DFT results

formula	theory	remark	result
ScIr2/O-terminated diamond (111) contact	r2SCAN	-	γ_int -3.78 J/m2
ErAs (100) deposited on AlInP2 (001) [zincblende (100)]	r2SCAN+rVV10 with HSE06 band edges	this method failed a lab check: a barrier's change between two metals on one substrate; 4f levels left out	Ec − EF at the interface 1.53 eV; EF − Ev at the interface 0.66 eV